Simulation summary

We ran HSE06+D3(BJ) on monoclinic tin sesquioxide (No. 12) and found that its computed band-gap energy is 1.92 eV. We ran PBEsol+U on orthorhombic Pt₂IrCo₂Gd (No. 74) and found that its net magnetization is 1.51 μB/atom.